Computed values

NdVO4 (I41/amd), holes / r2SCAN + spin-orbit coupling / maximum power factor divided by relaxation time at 300 K 28 ×10¹⁰ W/(m K² s) / maximum power factor divided by relaxation time at 600 K 50 ×10¹⁰ W/(m K² s) / maximum power factor divided by relaxation time at 900 K 59 ×10¹⁰ W/(m K² s)
InGaSb2 (I-42d), holes / r2SCAN + spin-orbit coupling (remark: The undoped crystal's own electrons and holes change the coefficient by 10 μV/K or more up to 10¹⁸ per cm³ at 300 K, up to 10¹⁹ at 600 K and up to 10¹⁹ at 900 K, and the second set's often at heavier doping and lower temperature too. Those values, of which some even have their sign reversed, hang on the gap, and on giving electrons and holes the same relaxation time. r2SCAN usually makes a gap too narrow. HSE06 gives these bands a gap of 0.39 eV) / maximum power factor divided by relaxation time at 300 K 3.9 ×10¹⁰ W/(m K² s) / maximum power factor divided by relaxation time at 600 K 13 ×10¹⁰ W/(m K² s) / maximum power factor divided by relaxation time at 900 K 29 ×10¹⁰ W/(m K² s)